Task: estimate the WC result for the (100) face of RhCu3 (space group No. 139) (7.3 Å film).
Answer: theoretical VBM–CBM gap 0.00 eV